Calculations on the HBr/α-MoO<sub>3</sub>(010) adsorption system (5.4 molecules nm⁻², initially clean surface) (1.29 nm² cell) with r2SCAN+rVV10 (remark: a rebuilt layer, which a real surface needn't reach; the slab may be too thin) yield a mean Bader charge before the modification (surface O bonded to 1 H of the added atoms) of -1.13 e, a mean Bader charge after the modification (surface O bonded to 1 H of the added atoms) of -1.21 e, a mean length of the intact back bonds to Mo before the modification (surface O bonded to 1 H of the added atoms) of 1.939 Å and a mean length of the intact back bonds to Mo after the modification (surface O bonded to 1 H of the added atoms) of 1.957 Å.
With r2SCAN+rVV10, we obtain for hydroxylated α-Al<sub>2</sub>O<sub>3</sub>(0001) at 15.3 bridging OH per 100 Å², after replacing 5.1 OH per 100 Å² by Br (1.37 nm² cell) (remark: a rebuilt layer, which a real surface needn't reach) a mean Bader charge before the modification (lifted surface Al bonded to 2 Br of the added atoms) of 2.60 e and a mean Bader charge after the modification (lifted surface Al bonded to 2 Br of the added atoms) of 2.49 e.